A Ga atom (bonded to 5 O at 1.91 to 1.97 Å) in amorphous In-Ga-Zn oxide (In:Ga:Zn = 3:1:1) (defect-free, quenched sample 8) was studied in r2SCAN with semicore states (remark: such values missed their lab check; a learned potential made the glass), where its ⁷¹Ga C_Q equals 21.2 MHz.
A Ga atom (with a share of the trapped electrons; neighbours O at 1.88, 1.89 and 1.93 Å; nearest metal Ga at 2.60 Å; 1.42 Å from the defect) at an O vacancy (charge 0; the missing O was bonded to 3 Ga; nearest metals Ga at 1.4 Å, Ga at 1.7 Å, Ga at 2.4 Å, Ga at 3.5 Å and In at 3.6 Å) in amorphous In-Ga-Zn-O (In:Ga:Zn = 1:4:1) was studied in HSE06 on r2SCAN geometries (remark: such values missed their lab check; a learned potential made the glass; the sign means little, as η is near 1), where its ⁷¹Ga C_Q equals -15.4 MHz and its EFG asymmetry parameter η equals 0.84.
Within HSE06 on r2SCAN geometries, a Ga atom (bonded to 4 O; 2.48 Å from the defect) at an O vacancy (charge +2; the missing O was bonded to 3 Ga and 1 Zn; nearest metals Zn at 2.3 Å, Ga at 2.4 Å, Ga at 2.5 Å, Ga at 2.6 Å and Ga at 3.2 Å) in amorphous Ga-Zn oxide (Ga:Zn = 5:1) (remark: such values missed their lab check; a learned potential made the glass; includes a lasting rearrangement of the glass) is found to have a ⁷¹Ga C_Q of -17.7 MHz.
Within HSE06 on r2SCAN geometries, a Ga atom (bonded to 4 O; 3.30 Å from the defect) at an O vacancy holding two H (charge 0; as two H on metals; the missing O was bonded to 1 In, 1 Ga and 1 Zn; nearest metals Zn at 1.8 Å, Ga at 2.1 Å, In at 2.6 Å, Ga at 3.1 Å and Ga at 3.2 Å) in amorphous In-Ga-Zn-O (In:Ga:Zn = 1:2:1) (remark: such values missed their lab check; a learned potential made the glass) is found to have a ⁷¹Ga C_Q of 9.9 MHz.
Within r2SCAN with semicore states, a Ga atom (bonded to 4 O at 1.83 to 1.94 Å) in amorphous In-Ga mixed oxide with a molar In-to-Ga ratio of 2:1 (non-defective cell, melt-quench realization 7) (remark: such values missed their lab check; a learned potential made the glass) is found to have a ⁷¹Ga C_Q of 31.8 MHz.
Within r2SCAN with semicore states, a Ga atom (bonded to 4 O at 1.77 to 1.87 Å) in amorphous In-Ga mixed oxide with a molar In-to-Ga ratio of 1:5 (non-defective cell, melt-quench realization 6) (remark: such values missed their lab check; a learned potential made the glass) is found to have a ⁷¹Ga C_Q of -16.1 MHz.
Within LAK on r2SCAN geometries, a Ga atom (bonded to 6 O at 1.93 to 2.08 Å) in glassy Ga$_{2}$O$_{3}$ (non-defective cell, melt-quench realization 8) (remark: such values missed their lab check; a learned potential made the glass) is found to have a ⁷¹Ga C_Q of -7.7 MHz.
A Ga atom (bonded to 4 O; 3.18 Å from the defect) at an O vacancy (charge +2; the missing O was bonded to 3 In; nearest metals In at 2.1 Å, In at 2.2 Å, In at 2.4 Å, Ga at 3.2 Å and In at 3.3 Å) in amorphous InGaZnO4 was studied in DFT (r2SCAN) (remark: such values missed their lab check; a learned potential made the glass; the sign means little, as η is near 1), where its ⁷¹Ga C_Q equals -14.6 MHz and its EFG asymmetry parameter η equals 0.92.
Within LAK on r2SCAN geometries, a Ga atom (bonded to 6 O at 1.93 to 2.17 Å) in amorphous Ga-Zn oxide (Ga:Zn = 2:1) (defect-free, quenched sample 6) (remark: such values missed their lab check; a learned potential made the glass) is found to have a ⁷¹Ga C_Q of 21.1 MHz.
A Ga atom (bonded to 5 O; 2.69 Å from the defect) at interstitial H (charge +1; as a hydroxyl; nearest metals Ga at 2.4 Å, In at 2.6 Å, Ga at 2.7 Å, Ga at 2.7 Å and In at 3.2 Å) in amorphous In-Ga-Zn-O (In:Ga:Zn = 3:2:1) was studied in LAK on r2SCAN geometries (remark: such values missed their lab check; a learned potential made the glass), where its ⁷¹Ga C_Q equals 16.7 MHz.
A Ga atom (bonded to 4 O; 3.91 Å from the defect) at an O vacancy (charge +2; the missing O was bonded to 4 In; nearest metals In at 2.2 Å, In at 2.5 Å, In at 2.5 Å, In at 2.6 Å and In at 3.1 Å) in amorphous In-Ga-Zn-O (In:Ga:Zn = 4:1:1) was studied in DFT (r2SCAN) (remark: such values missed their lab check; a learned potential made the glass), where its ⁷¹Ga C_Q equals -8.5 MHz and its EFG asymmetry parameter η equals 0.62.
A Ga atom (bonded to 5 O at 1.84 to 2.05 Å) in amorphous In-Ga mixed oxide with a molar In-to-Ga ratio of 1:2 (non-defective cell, melt-quench realization 5) was studied in r2SCAN with semicore states (remark: such values missed their lab check; a learned potential made the glass), where its ⁷¹Ga C_Q equals -16.1 MHz.
A Ga atom (bonded to 5 O; 2.95 Å from the defect) at interstitial H (charge -1; as H on metal; nearest metals In at 1.8 Å, Ga at 2.2 Å, Zn at 2.6 Å, Zn at 2.7 Å and Ga at 2.9 Å) in amorphous In-Ga-Zn-O (In:Ga:Zn = 5:1:6) was studied in DFT (r2SCAN) (remark: such values missed their lab check; a learned potential made the glass; usually not the lowest form at this charge), where its ⁷¹Ga C_Q equals 14.1 MHz and its EFG asymmetry parameter η equals 0.24.
Within DFT (r2SCAN), a Ga atom (bonded to 5 O; 3.33 Å from the defect) at an O vacancy with one H 2.5 Å away (charge -1; as H on metal; the missing O was bonded to 1 Ga and 2 Zn; the metals nearest to the vacant site are Ga at 1.6 Å, Zn at 1.7 Å, Zn at 2.2 Å, Ga at 2.9 Å and Ga at 3.3 Å) in amorphous Ga-Zn mixed oxide with a molar Ga-to-Zn ratio of 1:1 (remark: such values missed their lab check; a learned potential made the glass; metals trap two of the electrons) is found to have a ⁷¹Ga C_Q of -13.9 MHz and an EFG asymmetry parameter η of 0.78.
A Ga atom (bonded to 4 O at 1.84 to 1.90 Å) in amorphous In-Ga-Zn-O (In:Ga:Zn = 2:3:1) (non-defective cell, melt-quench realization 7) was studied in LAK on r2SCAN geometries (remark: such values missed their lab check; a learned potential made the glass), where its ⁷¹Ga C_Q equals -16.9 MHz.
Within LAK on r2SCAN geometries, a Ga atom (with a share of the trapped electrons; neighbours O at 1.88, 1.90 and 1.95 Å; nearest metal In at 2.61 Å; 2.33 Å from the defect) at interstitial H (charge -1; as a hydroxyl; nearest metals Ga at 2.3 Å, In at 2.4 Å, Ga at 2.6 Å, In at 2.6 Å and In at 3.4 Å) in amorphous In-Ga mixed oxide with a molar In-to-Ga ratio of 3:1 (remark: such values missed their lab check; a learned potential made the glass; it may ionize in a larger cell; metals trap two of the electrons, and in HSE06 such forms are almost never as stable as charge +1; the sign means little, as η is near 1) is found to have a ⁷¹Ga C_Q of 17.8 MHz and an EFG asymmetry parameter η of 0.97.
A Ga atom (bonded to 4 O at 1.81 to 1.87 Å) (the lower in coupling of 2 such) in amorphous Ga-Zn mixed oxide with a molar Ga-to-Zn ratio of 1:2 (non-defective cell, melt-quench realization 5) was studied in r2SCAN with semicore states (remark: such values missed their lab check; a learned potential made the glass), where its ⁷¹Ga C_Q equals -12.7 MHz.
Within LAK on r2SCAN geometries, a Ga atom (bonded to 4 O at 1.84 to 1.88 Å) in amorphous Ga-Zn mixed oxide with a molar Ga-to-Zn ratio of 1:5 (non-defective cell, melt-quench realization 4) (remark: such values missed their lab check; a learned potential made the glass) is found to have a ⁷¹Ga C_Q of 7.5 MHz.
A Ga atom (bonded to 4 O; 3.57 Å from the defect) at an O vacancy with one H 2.5 Å away (charge -1; as H on metal; the missing O was bonded to 2 In, 1 Ga and 1 Zn; the metals nearest to the vacant site are In at 1.8 Å, In at 1.9 Å, Ga at 2.3 Å, Zn at 2.5 Å and Zn at 3.7 Å) in amorphous In-Ga-Zn-O (In:Ga:Zn = 1:3:2) was studied in HSE06 on r2SCAN geometries (remark: such values missed their lab check; a learned potential made the glass; metals trap two of the electrons, and in HSE06 such forms are almost never as stable as charge +1), where its ⁷¹Ga C_Q equals -10.2 MHz.
A Ga atom (bonded to 4 O; 2.84 Å from the defect) at interstitial H (charge +1; as a hydroxyl; nearest metals Ga at 2.3 Å, In at 2.5 Å, Ga at 2.8 Å, In at 2.9 Å and Zn at 3.0 Å) in amorphous In-Ga-Zn-O (In:Ga:Zn = 5:1:3) was studied in LAK on r2SCAN geometries (remark: such values missed their lab check; a learned potential made the glass; includes a lasting rearrangement of the glass), where its ⁷¹Ga C_Q equals 17.3 MHz.
A Ga atom (bonded to 4 O at 1.79 to 1.92 Å) in amorphous In-Ga-Zn-O (In:Ga:Zn = 1:1:2) (non-defective cell, melt-quench realization 7) was studied in LAK on r2SCAN geometries (remark: such values missed their lab check; a learned potential made the glass), where its ⁷¹Ga C_Q equals 27.0 MHz.
Within DFT (r2SCAN), a Ga atom (bonded to 4 O; 3.59 Å from the defect) at interstitial H (charge -1; as H on metal; nearest metals Zn at 1.7 Å, Ga at 1.9 Å, Zn at 2.1 Å, Ga at 2.4 Å and Zn at 2.9 Å) in amorphous In-Ga-Zn-O (In:Ga:Zn = 1:3:6) (remark: such values missed their lab check; a learned potential made the glass; usually not the lowest form at this charge) is found to have a ⁷¹Ga C_Q of -9.1 MHz and an EFG asymmetry parameter η of 0.83.
Within DFT (r2SCAN), a Ga atom (bonded to 4 O; 3.84 Å from the defect) at two interstitial H from a split H2 (charge 0; as one H on metal and a hydroxyl; the metals nearest to either H are In at 1.9 Å, Zn at 2.4 Å, Zn at 2.4 Å, Zn at 2.5 Å and Zn at 2.5 Å) in amorphous In-Ga-Zn-O (In:Ga:Zn = 2:1:2) (remark: such values missed their lab check; a learned potential made the glass) is found to have a ⁷¹Ga C_Q of -15.8 MHz and an EFG asymmetry parameter η of 0.10.
A Ga atom (bonded to 4 O and 1 H; to 5 O without the defect; 1.74 Å from the defect) at an O vacancy holding one H (charge -1; as H on metal; the missing O was bonded to 2 Ga and 2 Zn; nearest metals Zn at 1.3 Å, Ga at 1.9 Å, Ga at 2.4 Å, Zn at 2.5 Å and Zn at 2.9 Å) in amorphous In-Ga-Zn-O (In:Ga:Zn = 1:1:4) was studied in HSE06 on r2SCAN geometries (remark: such values missed their lab check; a learned potential made the glass; metals trap two of the electrons, and in HSE06 such forms are almost never as stable as charge +1), where its ⁷¹Ga C_Q equals -8.9 MHz.